Formula & Symmetry & System & Method & Remark & eQV_zz/h (⁵¹V) [MHz] \\
\hline
4H-carborundum & P6₃mc, No. 186 & defect pair of phosphorus substituting for carbon and vanadium substituting for silicon, 4H polytype, charge 0, spin 1, on the quasi-cubic site of C and the quasi-cubic site of Si, about C3v symmetry, nucleus: V with 4 C at 1.99 to 2.47 Å and 1 P at 2.28 Å, part of the defect and with the most spin & r2SCAN on HSE06 geometries & not checked against measurements & 0.56 \\